Relaxed structures from a DFT study of P on S's site in ZnS (F-43m)

They can include metastable forms and reference structures, such as a clean host or a free molecule. Learned potentials proposed many of the starting structures, and made any amorphous part.

A periodic cell (PS107Zn108, charge -1), relaxed in HSE06:
216
Lattice="0 16.1704 0 -16.1704 0 0 0 0 16.1704" pbc="T T T"
Zn -13.471 2.7 0.003
Zn -8.083 2.692 0
Zn -2.694 2.671 0.002
Zn -10.778 5.392 -0.001
Zn -5.388 5.388 0
Zn -0.003 5.383 0.003
Zn -13.478 8.087 0
Zn -8.088 8.083 -0.001
Zn -2.693 8.092 0.002
Zn -10.783 10.783 0
Zn -5.395 10.775 0.003
Zn -0.002 10.804 0.002
Zn -13.499 13.477 0.002
Zn -8.078 13.478 0.002
Zn -2.657 13.513 0.038
Zn -0.038 16.132 0.038
Zn -10.787 16.168 0.003
Zn -5.366 16.169 0.002
S -9.433 1.347 1.348
S -14.804 1.366 1.337
S -1.348 4.038 1.348
S -12.119 4.051 1.348
S -6.747 4.052 1.347
S -14.824 6.738 1.348
S -9.433 6.738 1.347
S -4.042 6.738 1.347
S -12.119 9.424 1.347
S -6.747 9.424 1.348
S -1.347 9.437 1.347
S -9.433 12.128 1.347
S -4.061 12.109 1.337
S -12.133 14.823 1.348
S -6.733 14.823 1.347
P -1.348 14.823 1.348
S -4.062 1.367 1.358
S -14.804 12.109 1.358
Zn -10.783 2.692 2.695
Zn -5.395 2.7 2.693
Zn -0.002 2.671 2.694
Zn -13.478 5.388 2.695
Zn -8.088 5.392 2.697
Zn -2.693 5.383 2.693
Zn -10.778 8.083 2.697
Zn -5.387 8.088 2.695
Zn -0.003 8.092 2.693
Zn -13.471 10.775 2.693
Zn -8.083 10.783 2.695
Zn -2.693 10.804 2.693
Zn -10.787 13.478 2.693
Zn -5.366 13.477 2.693
Zn -0.038 13.513 2.657
Zn -2.657 16.133 2.657
Zn -13.499 16.169 2.694
Zn -8.078 16.168 2.693
S -12.127 1.347 4.042
S -6.743 1.352 4.047
S -14.824 4.043 4.042
S -9.434 4.044 4.044
S -4.047 4.048 4.047
S -12.126 6.736 4.044
S -6.739 6.739 4.044
S -1.348 6.738 4.042
S -14.818 9.427 4.047
S -9.431 9.431 4.044
S -4.042 9.433 4.042
S -12.122 12.123 4.047
S -6.738 12.129 4.042
S -9.433 14.823 4.042
S -1.358 1.367 4.062
S -1.337 12.109 4.061
S -14.804 14.812 4.062
S -4.061 14.833 4.061
Zn -10.783 0 5.387
Zn -13.479 2.691 5.387
Zn -8.087 2.695 5.391
Zn -2.693 2.7 5.395
Zn -10.782 5.389 5.39
Zn -5.391 5.392 5.39
Zn 0 5.388 5.388
Zn -13.475 8.083 5.391
Zn -8.084 8.086 5.39
Zn -2.695 8.088 5.387
Zn -10.779 10.78 5.391
Zn -5.387 10.784 5.387
Zn -0.003 10.775 5.395
Zn -13.471 13.478 5.395
Zn -8.083 13.475 5.387
Zn -2.693 13.477 5.366
Zn -5.395 16.168 5.395
Zn -0.002 16.169 5.366
S -14.824 1.347 6.738
S -9.434 1.349 6.739
S -4.047 1.352 6.743
S -12.128 4.042 6.737
S -6.74 4.045 6.739
S -1.347 4.052 6.747
S -14.821 6.736 6.739
S -9.433 6.738 6.738
S -4.044 6.739 6.739
S -12.126 9.431 6.739
S -6.737 9.433 6.737
S -1.348 9.424 6.746
S -14.818 12.123 6.743
S -9.431 12.126 6.739
S -4.042 12.129 6.738
S -12.119 14.823 6.747
S -6.746 14.822 6.746
S -1.347 14.823 6.733
Zn -13.478 0 8.083
Zn -8.088 0.001 8.088
Zn -10.782 2.695 8.084
Zn -5.391 2.695 8.087
Zn 0 2.692 8.083
Zn -13.475 5.389 8.084
Zn -8.085 5.39 8.085
Zn -2.697 5.393 8.088
Zn -10.78 8.085 8.085
Zn -5.39 8.086 8.084
Zn 0.001 8.083 8.088
Zn -13.475 10.78 8.087
Zn -8.084 10.78 8.084
Zn -2.695 10.783 8.083
Zn -10.778 13.474 8.088
Zn -5.387 13.475 8.083
Zn -0.002 13.478 8.078
Zn -2.693 16.168 8.078
S -12.126 1.349 9.431
S -6.739 1.349 9.434
S -1.348 1.347 9.433
S -14.822 4.044 9.431
S -9.433 4.043 9.433
S -4.044 4.044 9.434
S -12.127 6.738 9.433
S -6.738 6.738 9.433
S -1.348 6.738 9.433
S -14.821 9.431 9.434
S -9.433 9.432 9.433
S -4.044 9.431 9.431
S -12.126 12.126 9.434
S -6.739 12.126 9.431
S -1.347 12.128 9.433
S -14.824 14.823 9.433
S -9.433 14.823 9.433
S -4.042 14.823 9.433
Zn -10.778 0.001 10.778
Zn -5.388 0 10.783
Zn -13.475 2.695 10.779
Zn -8.084 2.695 10.782
Zn -2.695 2.692 10.783
Zn -10.78 5.39 10.78
Zn -5.39 5.389 10.782
Zn 0.001 5.392 10.778
Zn -13.475 8.086 10.782
Zn -8.085 8.085 10.78
Zn -2.697 8.083 10.778
Zn -10.782 10.78 10.782
Zn -5.391 10.78 10.779
Zn 0 10.783 10.783
Zn -13.478 13.475 10.783
Zn -8.088 13.474 10.778
Zn -2.693 13.478 10.787
Zn -0.003 16.168 10.787
S -9.431 1.349 12.126
S -4.042 1.347 12.127
S -14.818 1.352 12.122
S -12.126 4.044 12.126
S -6.737 4.042 12.128
S -1.348 4.051 12.119
S -14.822 6.739 12.126
S -9.433 6.738 12.127
S -4.044 6.736 12.126
S -12.128 9.433 12.128
S -6.74 9.431 12.126
S -1.347 9.424 12.119
S -14.824 12.128 12.127
S -9.434 12.126 12.126
S -4.047 12.123 12.122
S -12.119 14.822 12.119
S -6.747 14.823 12.119
S -1.348 14.823 12.133
Zn -8.083 0 13.478
Zn -10.779 2.695 13.475
Zn -5.387 2.691 13.479
Zn -0.003 2.7 13.471
Zn -13.475 5.392 13.475
Zn -8.084 5.389 13.475
Zn -2.695 5.388 13.478
Zn -10.782 8.086 13.475
Zn -5.391 8.083 13.475
Zn 0 8.087 13.478
Zn -13.479 10.784 13.479
Zn -8.087 10.78 13.475
Zn -2.693 10.775 13.471
Zn -10.783 13.475 13.478
Zn -5.395 13.478 13.471
Zn -0.002 13.477 13.499
Zn -13.471 16.168 13.471
Zn -2.694 16.169 13.499
S -6.738 1.347 14.824
S -12.122 1.352 14.818
S -1.337 1.366 14.804
S -14.818 4.048 14.818
S -9.431 4.044 14.821
S -4.042 4.043 14.824
S -12.126 6.739 14.822
S -6.739 6.736 14.821
S -1.348 6.738 14.823
S -14.824 9.432 14.824
S -9.434 9.431 14.821
S -4.047 9.427 14.818
S -12.127 12.128 14.824
S -6.743 12.123 14.818
S -1.358 12.109 14.804
S -14.804 14.833 14.804
S -9.433 14.823 14.824
S -4.062 14.812 14.804

A periodic cell (PS107Zn108, net moment 1 μB), relaxed in HSE06:
216
Lattice="0 16.1704 0 -16.1704 0 0 0 0 16.1704" pbc="T T T"
Zn -0.021 0.02 0.009
Zn -13.475 2.691 0
Zn -8.09 2.688 0
Zn -2.703 2.698 0.004
Zn -10.776 5.386 0.004
Zn -5.388 5.382 0.004
Zn -0.001 5.384 0.004
Zn -13.461 8.072 0.023
Zn -8.065 8.064 0.009
Zn -2.701 8.083 0.004
Zn -5.394 10.78 0
Zn -0.015 10.794 0.023
Zn -2.7 13.479 0.005
Zn -5.397 16.167 0
S -9.442 1.337 1.34
S -4.049 1.346 1.347
S -12.129 4.04 1.348
S -6.74 4.036 1.347
S -9.447 12.106 1.331
S -4.045 12.127 1.348
S -12.15 14.804 1.327
S -6.748 14.815 1.34
S -14.826 1.352 1.351
S -1.351 4.041 1.351
S -14.828 6.731 1.353
S -9.427 6.729 1.353
S -4.044 6.733 1.351
S -12.123 9.403 1.377
S -6.732 9.429 1.352
S -1.355 9.427 1.354
S -14.854 12.131 1.377
S -1.356 14.828 1.353
Zn -2.703 0.003 2.699
Zn -10.781 2.688 2.691
Zn -5.393 2.692 2.697
Zn -0.002 2.697 2.7
Zn -13.475 5.385 2.699
Zn -8.082 5.382 2.699
Zn -2.695 5.389 2.7
Zn -10.773 8.067 2.713
Zn -5.388 8.082 2.701
Zn -0.001 8.084 2.701
Zn -13.477 10.778 2.689
Zn -8.092 10.777 2.688
Zn -2.7 10.78 2.699
Zn -10.791 13.464 2.672
Zn -5.397 13.474 2.692
Zn -0.019 13.483 2.713
Zn -13.478 16.161 2.686
Zn -8.091 16.164 2.689
S -12.132 1.342 4.037
S -6.743 1.343 4.038
S -1.351 1.349 4.045
S -14.825 4.043 4.048
S -9.435 4.036 4.042
S -4.044 4.041 4.044
S -6.737 6.734 4.045
S -1.348 6.737 4.048
S -14.824 9.431 4.045
S -9.429 9.429 4.047
S -4.042 9.43 4.048
S -12.13 12.125 4.039
S -6.742 12.124 4.039
S -14.826 14.826 4.047
S -9.443 14.813 4.029
S -4.049 14.821 4.042
S -12.13 6.727 4.053
S -1.359 12.126 4.054
Zn -5.393 0.001 5.388
Zn -0.001 0.004 5.392
Zn -13.475 2.692 5.389
Zn -8.085 2.692 5.388
Zn -2.695 2.697 5.393
Zn -10.778 5.383 5.393
Zn -5.388 5.39 5.393
Zn 0.002 5.393 5.396
Zn -13.475 8.085 5.391
Zn -8.082 8.083 5.393
Zn -2.692 8.086 5.396
Zn -10.781 10.781 5.386
Zn -5.393 10.78 5.39
Zn 0 10.78 5.391
Zn -13.475 13.474 5.386
Zn -8.091 13.474 5.382
Zn -2.702 13.478 5.393
Zn -10.782 16.165 5.382
S -9.435 1.345 6.73
S -4.044 1.348 6.736
S -14.824 1.35 6.739
S -12.13 4.043 6.738
S -6.738 4.041 6.736
S -1.347 4.045 6.741
S -14.822 6.742 6.744
S -9.432 6.735 6.738
S -4.04 6.738 6.741
S -12.127 9.433 6.738
S -6.735 9.431 6.74
S -1.343 9.434 6.744
S -14.822 12.128 6.738
S -9.433 12.127 6.736
S -4.042 12.125 6.738
S -12.129 14.822 6.736
S -6.74 14.821 6.73
S -1.35 14.825 6.737
Zn -13.475 0.001 8.083
Zn -8.082 0.003 8.077
Zn -2.695 0.004 8.084
Zn -16.169 2.699 8.088
Zn -10.778 2.697 8.077
Zn -5.388 2.698 8.084
Zn -13.474 5.393 8.088
Zn -8.082 5.39 8.085
Zn -2.691 5.394 8.089
Zn -16.165 8.091 8.093
Zn -10.778 8.086 8.082
Zn -5.386 8.087 8.088
Zn -13.471 10.785 8.083
Zn -8.084 10.781 8.083
Zn -2.692 10.782 8.088
Zn -10.776 13.479 8.082
Zn -5.388 13.478 8.077
Zn 0.001 13.478 8.082
S -6.736 1.35 9.428
S -12.129 1.358 9.422
S -1.347 1.351 9.432
S -14.822 4.049 9.436
S -9.431 4.043 9.428
S -4.04 4.046 9.432
S -12.124 6.743 9.438
S -6.734 6.738 9.432
S -1.342 6.743 9.438
S -14.814 9.442 9.444
S -9.431 9.431 9.431
S -4.037 9.434 9.436
S -12.125 12.131 9.432
S -6.727 12.126 9.421
S -1.343 12.132 9.437
S -14.825 14.825 9.43
S -9.427 14.829 9.424
S -4.043 14.825 9.428
Zn -10.772 0.018 10.762
Zn -5.387 0.005 10.777
Zn 0 0.004 10.78
Zn -13.475 2.695 10.78
Zn -8.081 2.698 10.777
Zn -2.692 2.7 10.781
Zn -16.165 5.397 10.785
Zn -10.778 5.385 10.78
Zn -5.386 5.393 10.781
Zn -13.467 8.09 10.786
Zn -8.081 8.085 10.78
Zn -2.689 8.09 10.785
Zn -16.168 10.789 10.784
Zn -10.76 10.799 10.774
Zn -5.39 10.78 10.779
Zn -13.457 13.497 10.773
Zn -8.066 13.484 10.762
Zn -2.701 13.478 10.779
S -14.825 1.351 12.126
S -9.428 1.354 12.123
S -4.041 1.352 12.125
S -12.127 4.042 12.128
S -6.734 4.044 12.125
S -1.344 4.049 12.128
S -14.815 6.747 12.136
S -9.43 6.733 12.124
S -4.037 6.741 12.128
S -12.103 9.446 12.143
S -6.734 9.431 12.126
S -1.338 9.44 12.136
S -9.401 12.135 12.1
S -4.043 12.128 12.127
S -14.814 12.155 12.139
S -6.731 14.828 12.123
S -1.354 14.827 12.123
S -12.12 14.854 12.101
Zn -13.548 10.715 13.427
Zn -10.795 13.458 13.434
Zn -8.085 0 13.47
Zn -2.7 0.003 13.475
Zn -10.78 2.691 13.475
Zn -5.39 2.695 13.475
Zn -0.001 2.696 13.475
Zn -13.472 5.386 13.479
Zn -8.083 5.386 13.475
Zn -2.694 5.391 13.476
Zn -10.76 8.074 13.491
Zn -5.39 8.084 13.475
Zn -0.003 8.083 13.483
Zn -8.088 10.78 13.473
Zn -2.699 10.784 13.479
Zn -5.394 13.475 13.475
Zn -0.014 13.496 13.49
Zn -13.476 16.167 13.472
S -12.13 1.346 14.821
S -6.738 1.347 14.82
S -1.36 1.359 14.821
S -14.823 4.042 14.824
S -9.432 4.041 14.822
S -4.042 4.043 14.821
S -12.125 6.735 14.826
S -6.726 6.725 14.821
S -1.347 6.739 14.828
S -9.398 9.4 14.825
S -4.043 9.432 14.824
S -6.739 12.126 14.821
S -1.351 12.13 14.826
S -9.436 14.819 14.804
S -4.045 14.824 14.822
S -14.857 14.857 14.824
S -14.823 9.433 14.854
P -12.076 12.178 14.868
Zn -10.802 10.723 16.14
Zn -13.538 13.449 16.137
Zn -8.104 13.467 16.161
Zn -10.789 16.151 16.161

A periodic cell (PS107Zn108, charge +1), relaxed in HSE06:
216
Lattice="0 16.1704 0 -16.1704 0 0 0 0 16.1704" pbc="T T T"
Zn -5.384 0.014 0.047
Zn -8.083 2.684 -0.001
Zn -2.683 2.684 0.012
Zn -5.415 10.761 0.006
Zn -8.092 13.48 -0.001
Zn -16.063 0.06 0.066
S -9.441 1.341 1.347
S -14.765 1.566 1.278
S -6.731 4.021 1.348
S -12.082 4.089 1.347
S -1.364 4.084 1.331
S -14.814 6.734 1.337
S -9.4 6.733 1.345
S -4.063 6.739 1.34
S -12.091 9.391 1.332
S -1.354 9.397 1.341
S -14.75 11.981 1.278
S -9.443 12.136 1.347
S -12.166 14.836 1.348
S -4.002 1.323 1.381
S -6.749 9.435 1.355
S -4.051 12.102 1.402
S -6.741 14.821 1.353
P -0.798 15.084 1.896
Zn -0.204 12.964 2.491
Zn -13.538 0.11 2.567
Zn -8.085 0.011 2.696
Zn -10.798 2.683 2.691
Zn -5.376 2.684 2.701
Zn -0.003 2.779 2.692
Zn -13.458 5.404 2.693
Zn -8.088 5.356 2.695
Zn -2.715 5.402 2.696
Zn -0.002 8.048 2.693
Zn -10.75 8.059 2.694
Zn -5.426 8.053 2.694
Zn -13.45 10.676 2.693
Zn -2.736 10.664 2.717
Zn -8.088 10.795 2.695
Zn -10.778 13.513 2.669
Zn -5.4 13.513 2.726
Zn -2.629 0.06 2.803
S -15.398 15.09 3.467
S -12.175 1.319 4.022
S -6.738 1.347 4.046
S -9.445 4.02 4.044
S -4.089 4.09 4.045
S -12.108 6.738 4.049
S -6.774 6.73 4.047
S -9.423 9.433 4.037
S -12.119 12.103 3.997
S -6.734 12.132 4.046
S -9.432 14.82 4.037
S -1.417 1.566 4.101
S -14.809 4.084 4.056
S -1.358 6.734 4.052
S -14.815 9.387 4.05
S -4.09 9.38 4.067
S -1.417 11.981 4.116
S -4.041 14.844 4.06
Zn -0.128 0.11 5.328
Zn -10.78 0.01 5.351
Zn -5.396 0.012 5.406
Zn -13.486 2.701 5.38
Zn -8.089 2.69 5.394
Zn -10.776 5.377 5.395
Zn -5.43 5.408 5.409
Zn -0.002 5.404 5.408
Zn -13.456 8.058 5.41
Zn -8.094 8.084 5.402
Zn -2.713 8.056 5.413
Zn -0.002 10.676 5.416
Zn -10.753 10.757 5.388
Zn -5.402 10.776 5.403
Zn -8.081 13.479 5.393
Zn -2.716 13.478 5.389
Zn -2.772 2.818 5.467
Zn -13.236 13.184 5.63
S -14.843 1.318 6.69
S -9.447 1.333 6.729
S -12.131 4.029 6.734
S -6.754 4.037 6.749
S -9.439 6.735 6.742
S -12.128 9.444 6.738
S -6.75 9.435 6.748
S -14.868 12.103 6.746
S -9.441 12.135 6.734
S -4.047 12.122 6.742
S -12.143 14.836 6.723
S -6.741 14.823 6.742
S -1.347 14.836 6.699
S -4.059 1.365 6.754
S -1.348 4.089 6.784
S -14.816 6.738 6.757
S -4.065 6.731 6.763
S -1.364 9.391 6.775
Zn -13.514 0.01 8.086
Zn -8.087 0.003 8.082
Zn -2.699 0.005 8.073
Zn -10.783 2.689 8.083
Zn -5.407 2.7 8.106
Zn -0.004 2.682 8.067
Zn -13.47 5.377 8.09
Zn -8.093 5.391 8.094
Zn -2.712 5.407 8.127
Zn -10.778 8.086 8.088
Zn -5.403 8.091 8.101
Zn -0.001 8.059 8.115
Zn -13.478 10.757 8.113
Zn -8.089 10.787 8.092
Zn -2.704 10.775 8.094
Zn -10.765 13.484 8.1
Zn -5.392 13.475 8.087
Zn -0.026 13.513 8.088
S -12.137 1.333 9.418
S -6.743 1.338 9.441
S -1.348 1.341 9.424
S -14.822 4.02 9.42
S -9.435 4.031 9.431
S -12.123 6.735 9.426
S -6.743 6.736 9.441
S -14.829 9.432 9.442
S -9.433 9.437 9.433
S -4.049 9.437 9.445
S -12.131 12.135 9.425
S -6.738 12.133 9.437
S -1.349 12.136 9.423
S -14.828 14.82 9.433
S -9.43 14.827 9.435
S -4.038 14.824 9.426
S -4.051 4.037 9.452
S -1.351 6.733 9.466
Zn -10.783 0.003 10.779
Zn -5.38 0 10.781
Zn 0.001 0.011 10.78
Zn -13.471 2.689 10.776
Zn -8.083 2.693 10.782
Zn -2.696 2.684 10.783
Zn -10.771 5.391 10.773
Zn -5.396 5.39 10.791
Zn 0 5.356 10.777
Zn -13.464 8.084 10.772
Zn -8.083 8.09 10.783
Zn -2.706 8.084 10.79
Zn -10.774 10.787 10.777
Zn -5.392 10.788 10.788
Zn 0 10.795 10.778
Zn -13.472 13.478 10.785
Zn -8.081 13.479 10.785
Zn -2.696 13.48 10.774
S -14.82 1.347 12.127
S -9.425 1.338 12.123
S -4.03 1.33 12.143
S -12.116 4.037 12.111
S -6.732 4.031 12.133
S -1.347 4.021 12.134
S -14.818 6.729 12.092
S -9.424 6.736 12.123
S -4.045 6.735 12.137
S -12.118 9.435 12.116
S -6.734 9.439 12.131
S -1.34 9.435 12.117
S -14.82 12.132 12.131
S -9.429 12.133 12.128
S -4.035 12.139 12.138
S -12.123 14.823 12.125
S -6.732 14.828 12.133
S -1.342 14.821 12.125
Zn -13.457 5.408 13.436
Zn -0.001 8.053 13.439
Zn -13.46 0.012 13.469
Zn -8.085 0 13.485
Zn -2.648 0.014 13.482
Zn -16.165 2.684 13.49
Zn -10.76 2.7 13.458
Zn -5.385 2.685 13.48
Zn -8.074 5.39 13.47
Zn -2.7 5.372 13.472
Zn -10.765 8.091 13.463
Zn -5.39 8.087 13.476
Zn -13.463 10.776 13.463
Zn -8.078 10.788 13.474
Zn -2.689 10.761 13.451
Zn -16.139 13.513 13.466
Zn -10.779 13.475 13.474
Zn -5.394 13.488 13.472
S -6.722 1.33 14.835
S -12.111 1.365 14.807
S -9.414 4.037 14.814
S -4.036 4.024 14.829
S -14.82 4.09 14.777
S -12.103 6.731 14.801
S -6.729 6.735 14.821
S -1.355 6.739 14.803
S -14.798 9.38 14.775
S -9.421 9.437 14.817
S -4.041 9.448 14.825
S -12.124 12.121 14.819
S -6.728 12.139 14.831
S -1.293 12.102 14.815
S -14.805 14.843 14.824
S -9.44 14.824 14.827
S -1.314 1.323 14.863
S -4.013 14.835 14.852
Zn -2.91 13.191 15.956
Zn -13.398 2.818 16.094
Zn -16.149 10.664 16.129
Zn -13.476 13.477 16.149
Zn -10.793 0.005 16.167
Zn -10.739 5.407 16.154
Zn -5.394 5.372 16.166
Zn 0.001 5.402 16.151
Zn -13.453 8.056 16.153
Zn -8.076 8.084 16.16
Zn -2.713 8.061 16.153
Zn -10.772 10.775 16.162

A periodic cell (PS107Zn108, charge +2, net moment 1 μB), relaxed in HSE06:
216
Lattice="0 16.1704 0 -16.1704 0 0 0 0 16.1704" pbc="T T T"
Zn -10.788 0.013 0.012
Zn -2.721 13.441 0.002
Zn -13.463 13.462 0.037
S -9.393 1.331 1.331
S -4.072 1.344 1.344
S -6.738 4.05 1.338
S -11.924 4.094 1.282
S -1.451 4.114 1.273
S -14.817 6.73 1.338
S -9.392 6.776 1.349
S -4.079 6.772 1.327
S -12.128 9.427 1.349
S -1.342 9.427 1.345
S -6.742 9.461 1.345
S -9.45 12.136 1.347
S -6.732 14.807 1.341
S -14.823 12.118 1.352
S -4.043 12.118 1.355
S -1.361 14.812 1.393
S -12.161 14.861 1.375
P -14.402 1.929 1.929
Zn -13.329 5.427 2.513
Zn -10.669 2.695 2.693
Zn -5.427 2.694 2.694
Zn -8.065 5.409 2.691
Zn -2.803 5.431 2.689
Zn -16.142 8.112 2.681
Zn -10.78 8.08 2.693
Zn -5.417 8.113 2.694
Zn -13.46 10.78 2.696
Zn -8.11 10.782 2.695
Zn -2.687 10.778 2.695
Zn -16.145 13.441 2.716
Zn -5.413 13.448 2.696
Zn -10.785 13.482 2.7
Zn -2.795 16.135 2.691
Zn -8.066 16.15 2.695
Zn -0.524 2.796 2.799
Zn -13.409 16.132 2.868
S -14.505 3.437 3.434
S -4.069 4.044 4.044
S -12.152 6.7 4.033
S -1.367 6.746 4
S -6.732 6.751 4.048
S -14.823 9.441 4.041
S -9.445 9.423 4.045
S -4.046 9.442 4.035
S -12.125 12.126 4.045
S -6.739 12.1 4.044
S -1.348 12.126 4.049
S -9.388 14.78 4.039
S -11.928 1.283 4.089
S -6.738 1.338 4.05
S -1.453 1.271 4.116
S -9.391 4.057 4.057
S -14.824 14.794 4.085
S -4.073 14.792 4.059
Zn -13.331 2.513 5.427
Zn -8.065 2.691 5.409
Zn -2.804 2.688 5.433
Zn -10.764 5.383 5.383
Zn -5.41 5.406 5.407
Zn -13.466 8.103 5.361
Zn -8.091 8.089 5.396
Zn -2.727 8.12 5.391
Zn -10.776 10.776 5.396
Zn -5.394 10.774 5.402
Zn 0 10.785 5.4
Zn -13.452 13.444 5.426
Zn -8.064 13.438 5.407
Zn -2.704 13.46 5.402
Zn -16.161 16.126 5.433
Zn -5.415 16.15 5.406
Zn -10.652 16.085 5.466
Zn -0.323 5.696 5.696
S -14.818 1.338 6.73
S -12.153 4.033 6.699
S -1.367 4 6.747
S -14.801 6.743 6.743
S -9.442 6.734 6.734
S -4.03 6.736 6.736
S -12.134 9.422 6.731
S -6.738 9.426 6.741
S -1.343 9.425 6.736
S -9.433 12.114 6.746
S -4.043 12.118 6.746
S -9.394 1.349 6.774
S -4.08 1.326 6.773
S -6.732 4.048 6.752
S -14.825 12.118 6.751
S -12.11 14.809 6.753
S -6.742 14.805 6.756
S -1.361 14.811 6.752
Zn -16.143 2.681 8.112
Zn -10.781 2.693 8.08
Zn -5.417 2.694 8.114
Zn -13.467 5.361 8.103
Zn -8.091 5.395 8.089
Zn -2.727 5.391 8.121
Zn -16.166 8.117 8.117
Zn -10.779 8.085 8.085
Zn -5.39 8.088 8.089
Zn -13.465 10.777 8.089
Zn -8.081 10.773 8.094
Zn -2.695 10.778 8.093
Zn -10.766 13.457 8.106
Zn -5.388 13.463 8.1
Zn -0.001 13.465 8.097
Zn -13.459 16.15 8.098
Zn -8.067 16.155 8.12
Zn -2.704 16.158 8.104
S -12.128 1.349 9.427
S -1.342 1.345 9.428
S -14.824 4.041 9.441
S -9.446 4.045 9.423
S -4.046 4.034 9.443
S -12.134 6.731 9.422
S -6.738 6.741 9.426
S -1.343 6.735 9.425
S -14.813 9.44 9.441
S -9.439 9.431 9.431
S -4.04 9.432 9.432
S -12.129 12.124 9.439
S -6.739 12.124 9.44
S -1.348 12.125 9.439
S -14.822 14.82 9.432
S -9.433 14.817 9.448
S -4.044 14.816 9.447
S -6.743 1.345 9.461
Zn -13.46 2.696 10.78
Zn -8.11 2.695 10.782
Zn -2.686 2.694 10.779
Zn -10.776 5.395 10.777
Zn -5.393 5.401 10.775
Zn 0 5.399 10.786
Zn -13.465 8.088 10.778
Zn -8.081 8.094 10.773
Zn -2.695 8.092 10.778
Zn -10.774 10.783 10.782
Zn -5.387 10.782 10.782
Zn 0 10.783 10.784
Zn -13.467 13.479 10.781
Zn -8.082 13.47 10.791
Zn -2.694 13.471 10.787
Zn -16.168 16.164 10.774
Zn -10.781 16.168 10.782
Zn -5.396 16.16 10.79
S -9.45 1.347 12.136
S -14.822 1.352 12.119
S -4.042 1.355 12.118
S -12.124 4.046 12.126
S -6.739 4.044 12.1
S -1.347 4.048 12.127
S -14.824 6.75 12.119
S -9.433 6.747 12.114
S -4.043 6.745 12.118
S -12.129 9.44 12.124
S -6.739 9.44 12.124
S -1.347 9.438 12.126
S -14.811 12.125 12.125
S -9.44 12.134 12.134
S -4.04 12.132 12.132
S -12.136 14.833 12.139
S -6.741 14.822 12.139
S -1.338 14.827 12.136
Zn -2.72 0.001 13.442
Zn -16.143 2.716 13.443
Zn -5.413 2.695 13.449
Zn -13.452 5.424 13.446
Zn -8.064 5.407 13.438
Zn -13.462 0.037 13.463
Zn -10.785 2.7 13.482
Zn -2.704 5.401 13.46
Zn -10.766 8.106 13.457
Zn -5.387 8.099 13.464
Zn -0.001 8.096 13.466
Zn -13.467 10.781 13.479
Zn -8.082 10.791 13.47
Zn -2.694 10.787 13.471
Zn -16.161 13.451 13.451
Zn -10.783 13.479 13.479
Zn -5.39 13.476 13.476
Zn -8.1 16.166 13.475
S -6.732 1.341 14.807
S -1.36 1.393 14.813
S -9.387 4.04 14.78
S -14.821 4.083 14.797
S -4.073 4.058 14.792
S -12.109 6.754 14.808
S -6.741 6.756 14.805
S -1.36 6.751 14.812
S -14.822 9.432 14.82
S -9.433 9.448 14.816
S -4.043 9.447 14.817
S -12.136 12.138 14.833
S -6.741 12.139 14.822
S -1.338 12.136 14.827
S -14.797 14.825 14.825
S -9.454 14.833 14.833
S -4.025 14.825 14.826
S -12.16 1.376 14.86
Zn -0.31 15.882 15.883
Zn -2.795 2.69 16.136
Zn -13.405 2.866 16.137
Zn -16.159 5.431 16.127
Zn -10.65 5.469 16.084
Zn -8.066 2.695 16.15
Zn -5.415 5.405 16.15
Zn -13.459 8.098 16.15
Zn -8.066 8.121 16.154
Zn -2.704 8.103 16.158
Zn -16.168 10.773 16.164
Zn -10.781 10.781 16.168
Zn -5.395 10.79 16.16
Zn -8.099 13.475 16.166
Zn -5.411 16.151 16.152
